Simulation summary

Crystal; System; Theory; Remark; Defect-induced Si 2p core-level binding-energy shift without final-state effects, for an individual atom 3.5 Å from the defect centre [eV]; Defect-induced Si 2p core-level binding-energy shift without final-state effects, for an individual atom 3.6 Å from the defect centre [eV]; Defect-induced O 1s core-level binding-energy shift without final-state effects, for an individual atom 3.6 Å from the defect centre [eV]; Defect-induced initial-state Si 2p binding-energy shift for one atom 3.8 Å from the defect center (lower-valued of 2 site types at that distance) [eV]; Defect-induced Si 2p BE shift without final-state effects (one atom 3.8 Å from the defect center, higher signed value of the 2 site types there) [eV]; Defect-induced O 1s core-level binding-energy shift without final-state effects, for an individual atom 3.8 Å from the defect centre [eV]
Si(001)–SiO2 interface model 3; "Si dangling bond (backed by three Si, a centre of the Pb family) with added OH (charge 0; 0.3 Å into the Si from the interface; nearest its centre are O at 0.5 Å, H at 1.0 Å and Si at 1.3 Å) in a stack"; PBEsol on HSE06 geometries; "atoms' shifts narrowly missed their lab check; one small model of the interface; includes a wider rearrangement of the stack; atoms move off their sites"; -0.08; 0.44; -0.09; -0.27; 0.32; -0.09